DFT results

We ran hybrid DFT (HSE06) on FeNi (space group No. 8) and found that its theoretical band gap is 0.00 eV. We ran DFT (r2SCAN) on BaSrRu2O8 (space group R-3) and found that its quadrupole coupling size (Sr) is 2.18 MHz, its highest NQR line (Sr) is 0.364 MHz, its field gradient Vzz (Ru) is 1.55 ×10²¹ V/m², its field gradient's asymmetry (Ru) is 0.00, its quadrupole coupling size (Ru) is 17.3 MHz and its highest NQR line (Ru) is 5.18 MHz. When Ti5InGa2 (space group No. 140) is calculated with DFT (r2SCAN), the electrons per atom (filled shells, Ga 4s) is 1.2, the band centre from the Fermi level (filled shells, Ga 4s) is -6.58 eV, the electrons per atom (filled shells, Ga 4p) is 2.6 and the band centre from the Fermi level (filled shells, Ga 4p) is -2.38 eV. When AgIrS2 (space group No. 11) is calculated with DFT (r2SCAN), the elastic constant (C11) is 165 GPa, the elastic constant (C12) is 63.9 GPa, the elastic constant (C13) is 73.8 GPa, the elastic constant (C22) is 164 GPa, the elastic constant (C23) is 73.2 GPa and the elastic constant (C33) is 247 GPa. When Tl2SbSe3 (space group No. 12) is calculated with r2SCAN+rVV10, the reflectance (450 nm) is 57 %, the reflectance (550 nm) is 54 %, the reflectance (633 nm) is 49 % and the reflectance (650 nm) is 48 %. When C12H24CoN18O10 (space group No. 2) is calculated with r2SCAN+rVV10, the net moment is 0.05 μB/atom. When Cs2GeO2S (space group No. 12) is calculated with r2SCAN+rVV10, the mean Bader charge (Cs) is 0.84 e, the mean Bader charge (Ge) is 2.07 e, the mean Bader charge (O) is -1.32 e and the mean Bader charge (S) is -1.11 e. When Tm(OH)2Cl (space group Pnma) is calculated with r2SCAN+rVV10, the electron mass (along b) is 0.77 m_e, the electron mass (along a) is 1.0 m_e and the electron mass (along c) is 1.4 m_e. We ran r2SCAN+rVV10 on GeP2S6 (space group R3) and found that its mean Bader charge (Ge) is 1.37 e, its mean Bader charge (P) is 1.24 e and its mean Bader charge (S) is -0.64 e. We ran r2SCAN+SOC on Tl2CeGeS4 (space group No. 10) and found that its valence spin splitting is 0.00 meV, its valence spin splitting coefficient α is 0.00 eV Å, its conduction spin splitting is 0.00 meV and its conduction spin splitting coefficient α is 0.00 eV Å. We ran DFT (r2SCAN) on monoclinic TaNi3 and found that its states at the Fermi level per eV per atom of its element (Ta 5d) is 0.48 and its states at the Fermi level per eV per atom of its element (Ni 3d) is 0.31. We ran r2SCAN+U on CsFeO4 (space group No. 62) and found that its field gradient Vzz (Cs) is -3.85 ×10²¹ V/m², its field gradient's asymmetry (Cs) is 0.94, its quadrupole coupling size (Cs) is 0.319 MHz, its highest NQR line (Cs) is 0.062 MHz, its field gradient Vzz (Fe) is 8.53 ×10²¹ V/m² and its field gradient's asymmetry (Fe) is 0.14. When dichromium carbide (space group No. 58) is calculated with DFT (r2SCAN), the colour CIELAB (L*) is 78, the colour CIELAB (a*) is 4, the colour CIELAB (b*) is 5 and the colour CIELAB (C*) is 6. We ran DFT (r2SCAN) on TaWC (space group No. 156) and found that its unscreened plasma energy of free electrons is 5.85 eV, its least unscreened plasma energy over polarisations is 5.61 eV, its lowest plasmon is 23.73 eV, its sunlight absorbed by an opaque piece is 42 %, its daylight through a 10 nm film is 23 % and its width of hyperbolic range is 0.00 eV. When Li4MnU3Se8 (space group No. 166) is calculated with DFT (r2SCAN), the theoretical whole band gap of the insulating spin is 1.87 eV. We ran r2SCAN+rVV10 on LaAs3S6 (space group No. 11) and found that its electrons per atom (filled shells, S 3p) is 4.5 and its band centre from the valence band top (filled shells, S 3p) is -2.68 eV.